* Ru vacancy on Ru/Si-terminated Pnma Ru2Si(100), ideal cut, lowest-energy termination: PBEsol (remark: the same calculation in r2SCAN missed its lab check on pure metals' adatoms; a lower path may exist; a lower form of the defect may exist; may depend on the cell's size; this ideal face wouldn't be stable in equilibrium) migration barrier across [010] 2.97 eV, transition-state energy above the lowest-lying metastable state on the migration path across [010] 2.76 eV
* CaSi2 in R-3m, interstitial Ca: PBEsol (remark: the same calculation in r2SCAN missed its lab check on diffusion in compounds; a lower path may exist) migration barrier along c 2.85 eV, defect formation energy plus migration barrier along the c axis, stoichiometric crystal at 300 °C 6.46 eV
* Al$_{3}$Sc (scandium trialuminide) in #221, magnesium diffusing by the vacancy mechanism, on Al's site, paired with a vacancy of Al: optB86b-vdW on r2SCAN geometries (remark: not checked against measurements; activation energies built on it missed their lab check) activation energy for migration in three dimensions 0.94 eV, peak energy of the highest impurity–vacancy exchange step, measured from the most strongly bound impurity–vacancy pair 0.67 eV
* WC (tungsten carbide) in #187, silicon diffusing by the vacancy mechanism, on C's site, paired with a vacancy of C: optB86b-vdW on r2SCAN geometries (remark: not checked against measurements; activation energies built on it missed their lab check) activation energy for migration within the (001) plane 3.36 eV, upper limit on the migration energy for diffusion in all three dimensions 6.44 eV, peak energy of the highest impurity–vacancy exchange step, measured from the most strongly bound impurity–vacancy pair 2.27 eV
* NiSi (nickel monosilicide) in #62, indium diffusing by the vacancy mechanism, on Si's site, paired with a vacancy of Si, axes b < a < c: PBEsol on r2SCAN geometries (remark: not checked against measurements; an upper bound; activation energies built on it missed their lab check) energy barrier for migration parallel to [010] 1.60 eV, upper limit on the migration energy for diffusion in all three dimensions 1.89 eV, peak energy of the highest impurity–vacancy exchange step, measured from the most strongly bound impurity–vacancy pair 0.42 eV
* TaN in P-6m2, Ag migration by the vacancy mechanism, on Ta's site, paired with a vacancy of Ta: r2SCAN (remark: not checked against measurements; activation energies built on it missed their lab check) activation energy for migration within the (001) plane 3.24 eV, upper limit on the migration energy for diffusion in all three dimensions 4.62 eV, peak energy of the highest impurity–vacancy exchange step, measured from the most strongly bound impurity–vacancy pair 1.61 eV
* ZrN in Fm-3m, Ag migration by the vacancy mechanism, on N's site, paired with a vacancy of N: r2SCAN (remark: not checked against measurements; activation energies built on it missed their lab check) activation energy for migration in three dimensions 3.25 eV, peak energy of the highest impurity–vacancy exchange step, measured from the most strongly bound impurity–vacancy pair 2.52 eV
* TaC (tantalum carbide) in #225, silver diffusing by the vacancy mechanism, on Ta's site, paired with a vacancy of Ta: RPBE on r2SCAN geometries (remark: not checked against measurements; activation energies built on it missed their lab check) activation energy for migration in three dimensions 4.31 eV, peak energy of the highest impurity–vacancy exchange step, measured from the most strongly bound impurity–vacancy pair 0.60 eV